Calculated properties

Crystal & Symmetry & Functional & Absorption cross section per particle volume (C$_{abs}$/V) for a small sphere immersed in water, 400 to 700 nm [μm²/μm³] & Absorption cross section per particle volume (C$_{abs}$/V) for a small sphere immersed in water, 700 to 1350 nm [μm²/μm³] \\
\hline
orthorhombic Ta$_{3}$Mo$_{2}$Rh & Cmmm & r²SCAN & 10 & 3.1 \\
tetragonal Mn$_{6}$NiPt & P4/mmm & r²SCAN & 11 & 4.7 \\
tetragonal PuGa$_{6}$ & P4/nbm & r²SCAN & 8.9 & 3.2 \\
hexagonal W$_{4}$Cr$_{3}$ & P6/mmm & r²SCAN & 8.8 & 3.5 \\
Rh4Zn & I4/m & r²SCAN & 8.2 & 1.8 \\
HfNiAl3 & Pnma & r²SCAN & 12 & 4.6 \\
BaRuInGa2 & P4/mmm & r²SCAN & 10 & 3.7 \\
cubic ScPd$_{6}$Cu & Fm-3m & r²SCAN & 15 & 5.6 \\
cubic Co$_{8}$IrS$_{8}$ & Fm-3m & r²SCAN & 15 & 4.6 \\
tetragonal ScAl$_{2}$Ge & P4/mmm & r²SCAN & 12 & 3.7 \\
YB & Cmcm & r²SCAN+rVV10 & 27 & 8.8 \\
Sc3Zr3RhTe2 & P-62m & r²SCAN & 17 & 5.4 \\